{"formula": "monoclinic Hf0.75Zr0.25O2, space group P21/c, doped with yttrium (12.5% of cation sites) and containing 3.12% compensating oxygen vacancies", "case": "zero pressure, one Hf21Zr7Y4O62 SQS", "xc": "r2SCAN", "remark": "not checked against measurements", "energy referenced to the polar Pca21 structure [meV per formula unit]": -31.6}
{"formula": "gadolinium and fluorine co-doped monoclinic HfO2 (P21/c) with cation-site and anion-site dopant fractions of 6.25% and 3.12% respectively", "case": "zero pressure, one Hf30Gd2O62F2 SQS", "xc": "HSE06 on r2SCAN+rVV10 geometries", "remark": "not checked against measurements", "energy referenced to the polar Pca21 structure [meV per formula unit]": -59.2}
{"formula": "antipolar orthorhombic (Pbca) ZrO2 with Sc on 6.25% of the cation sites and W on 3.12% of the cation sites", "case": "stress-free, one quasi-random Zr29Sc2WO64 cell", "xc": "HSE06 on r2SCAN+rVV10 geometries", "remark": "not checked against measurements", "energy referenced to the polar Pca21 structure [meV per formula unit]": -4.6}
{"formula": "monoclinic Hf0.25Zr0.75O2, space group P21/c, doped with aluminum (6.25% of cation sites) and containing 1.56% compensating oxygen vacancies", "case": "zero pressure, one Zr23Hf7Al2O63 SQS", "xc": "HSE06 on r2SCAN+rVV10 geometries", "remark": "not checked against measurements", "energy referenced to the polar Pca21 structure [meV per formula unit]": -61.1}
{"formula": "monoclinic Hf0.25Zr0.75O2, space group P21/c, doped with calcium (6.25% of cation sites) and containing 3.12% compensating oxygen vacancies", "case": "zero pressure, one Zr23Hf7Ca2O62 SQS", "xc": "r2SCAN", "remark": "not checked against measurements", "energy referenced to the polar Pca21 structure [meV per formula unit]": -40.7}
{"formula": "(Al, W)-codoped t-Hf0.5Zr0.5O2 (P42/nmc) with dopants on 6.25% and 3.12% of cation sites, respectively", "case": "zero pressure, one Zr15Hf14Al2WO64 SQS", "xc": "HSE06 on r2SCAN+rVV10 geometries", "remark": "the same calculation in r2SCAN+rVV10 missed its lab check; the tetragonal cell is distorted, and is tetragonal only on average", "energy referenced to the polar Pca21 structure [meV per formula unit]": -2.0}
{"formula": "antipolar orthorhombic (Pbca) Hf0.5Zr0.5O2 with Sc on 3.12% of the cation sites and F on 1.56% of the anion sites", "case": "stress-free, one quasi-random Zr16Hf15ScO63F cell", "xc": "r2SCAN", "remark": "not checked against measurements", "energy referenced to the polar Pca21 structure [meV per formula unit]": -11.8}
{"formula": "Eu-substituted Pbca ZrO2 (antipolar orthorhombic), Eu/(all cations) = 12.5%, compensating O vacancy site fraction = 3.12%", "case": "zero pressure, one Zr28Eu4O62 SQS", "xc": "HSE06 on r2SCAN+rVV10 geometries", "remark": "not checked against measurements; a more distorted form of the stress-free polar phase is lower", "energy referenced to the polar Pca21 structure [meV per formula unit]": -8.2}
{"formula": "(Y, W)-codoped t-ZrO2 (P42/nmc) with dopants on 6.25% and 3.12% of cation sites, respectively", "case": "zero pressure, one Zr29Y2WO64 SQS", "xc": "PBEsol", "remark": "the same calculation in r2SCAN+rVV10 missed its lab check", "energy referenced to the polar Pca21 structure [meV per formula unit]": 2.6}
{"formula": "Mg/Mo co-doped orthorhombic Pbcn HfO2 with 3.12% Mg and 3.12% Mo on the cation sites", "case": "zero pressure, one Hf30MgMoO64 SQS", "xc": "HSE06 on r2SCAN+rVV10 geometries", "remark": "not checked against measurements", "energy referenced to the polar Pca21 structure [meV per formula unit]": -19.7}
{"formula": "Tm-substituted Pbca Hf0.5Zr0.5O2 (antipolar orthorhombic), Tm/(all cations) = 12.5%, compensating O vacancy site fraction = 3.12%", "case": "zero pressure, one Hf14Zr14Tm4O62 SQS", "xc": "r2SCAN", "remark": "not checked against measurements", "energy referenced to the polar Pca21 structure [meV per formula unit]": -0.9}